{"formula": "ordered HgTe0.5Se0.5", "sg": "Pmn2_1, no. 31", "xc": "HSE06+D3(BJ)", "E_mix (ref. HgSe and HgTe, both Pnma) [meV atom⁻¹]": 11.27}